Crystal; lab value; Functional; Remark; Result
film of SrTiO3(110) on BeS(110); -; r2SCAN+rVV10 with HSE06 band edges; -; "VBO (SrTiO3 − BeS) -1.67 eV; CBO (SrTiO3 − BeS) -2.42 eV"
film of CaO(100) on LiNbO2(0001); -; r2SCAN+rVV10 with HSE06 band edges; -; "VBO (CaO − LiNbO2) -2.85 eV; CBO (CaO − LiNbO2) 0.100 eV"
film of MoO3(100) on RuAl2(001); -; r2SCAN+rVV10 with HSE06 band edges; -; "VBO (MoO3 − RuAl2) -3.40 eV; CBO (MoO3 − RuAl2) -0.791 eV"
film of rhombohedral Ga2O3(0001) on AlSb(111)A, coincidence cell 2; -; r2SCAN+rVV10 with HSE06 band edges; -; "VBO (Ga2O3 − AlSb) -3.76 eV; CBO (Ga2O3 − AlSb) -0.680 eV"
film of hexagonal ZnS(10-10) [4H polytype] on Ag3PS4(010); -; r2SCAN+rVV10 with HSE06 band edges; -; "VBO (ZnS − Ag3PS4) -0.482 eV; CBO (ZnS − Ag3PS4) 0.663 eV"
film of PbTe(100) on rhombohedral LaAlO3(01-12); -; r2SCAN+rVV10 with HSE06 band edges; -; "VBO (PbTe − LaAlO3) 1.88 eV; CBO (PbTe − LaAlO3) -2.98 eV"
film of BAs(110) on trigonal SiO2(01-11); -; r2SCAN+rVV10 with HSE06 band edges; -; "VBO (BAs − SiO2) 3.61 eV; CBO (BAs − SiO2) -2.50 eV"
film of BeSe(110) on VFeSb(110); -; r2SCAN+rVV10 with HSE06 band edges; -; "VBO (BeSe − VFeSb) -0.943 eV; CBO (BeSe − VFeSb) 0.947 eV"
R-3m GaGeTe(0001) on F-43m CdS(111)B, fit 2; -; r2SCAN+rVV10 with HSE06 band edges; -; "VBO (GaGeTe − CdS) 0.773 eV; CBO (GaGeTe − CdS) -0.533 eV"
film of Mg3Sb2(0001) on RuS2(100); -; r2SCAN+rVV10 with HSE06 band edges; -; "VBO (Mg3Sb2 − RuS2) 1.26 eV; CBO (Mg3Sb2 − RuS2) 0.0305 eV"
P-3m1 Nd2O2Se(01-11) on P42/mnm SnO2(100); -; r2SCAN+rVV10 with HSE06 band edges; 4f levels left out; "VBO (Nd2O2Se − SnO2) 2.86 eV; CBO (Nd2O2Se − SnO2) 2.99 eV"
film of rhombohedral Al2O3(0001) on GaAs(111)A, coincidence cell 2; the interface of GaAs with Al2O3: valence band offset = 3.67 eV (GaAs's edge is the higher, film, HR-XPS core-level), conduction band offset = 2.09 eV (Al2O3's edge is the higher, (100) face, ALD film on S-passivated n-GaAs, XPS and energy loss); r2SCAN+rVV10 with HSE06 band edges; -; "VBO (Al2O3 − GaAs) -4.23 eV; CBO (Al2O3 − GaAs) 2.66 eV"
Cmce LaOS(201) on Fd-3m Ge(100); -; r2SCAN+rVV10 with HSE06 band edges; -; "VBO (LaOS − Ge) -0.581 eV; CBO (LaOS − Ge) 1.26 eV"
film of ZnGeN2(010) on WO3(001); -; r2SCAN+rVV10 with HSE06 band edges; -; "VBO (ZnGeN2 − WO3) 1.61 eV; CBO (ZnGeN2 − WO3) 3.21 eV"
film of MgAl2O4(111) on OsSb2(010); -; r2SCAN+rVV10 with HSE06 band edges; -; "VBO (MgAl2O4 − OsSb2) -3.13 eV; CBO (MgAl2O4 − OsSb2) 3.25 eV"
film of KYS2(10-14) on InP(110); -; r2SCAN+rVV10 with HSE06 band edges; -; "VBO (KYS2 − InP) -1.41 eV; CBO (KYS2 − InP) 0.462 eV"
film of RuAl2(111) on trigonal Si3N4(10-10); -; r2SCAN+rVV10 with HSE06 band edges; -; "VBO (RuAl2 − Si3N4) 2.40 eV; CBO (RuAl2 − Si3N4) -3.15 eV"
film of BaTe(100) on InP(110); -; r2SCAN+rVV10 with HSE06 band edges; -; "VBO (BaTe − InP) -0.0173 eV; CBO (BaTe − InP) 0.644 eV"
Pnma YCrO3(001) on Fd-3m Si(110); -; r2SCAN+rVV10 with HSE06 band edges; -; "VBO (YCrO3 − Si) -2.36 eV; CBO (YCrO3 − Si) 0.959 eV"
film of AlGaN2(100) [wurtzite (11-20)] on cubic ZnS(110); -; r2SCAN+rVV10 with HSE06 band edges; -; "VBO (AlGaN2 − ZnS) -0.0320 eV; CBO (AlGaN2 − ZnS) 0.953 eV"
R-3m TlBiS2(10-14) on Pm-3m BaSnO3(110); -; r2SCAN+rVV10 with HSE06 band edges; -; "VBO (TlBiS2 − BaSnO3) 2.91 eV; CBO (TlBiS2 − BaSnO3) 0.722 eV"
film of BaS(100) on cubic ZrO2(111); -; r2SCAN+rVV10 with HSE06 band edges; -; "VBO (BaS − ZrO2) 1.58 eV; CBO (BaS − ZrO2) -0.346 eV"
film of BeO(11-20) on YPtSb(110); -; r2SCAN+rVV10 with HSE06 band edges; -; "VBO (BeO − YPtSb) -5.22 eV; CBO (BeO − YPtSb) 3.73 eV"
film of tetragonal GeO2(100) on SnO2(110); -; r2SCAN+rVV10 with HSE06 band edges; -; "VBO (GeO2 − SnO2) 0.128 eV; CBO (GeO2 − SnO2) 1.03 eV"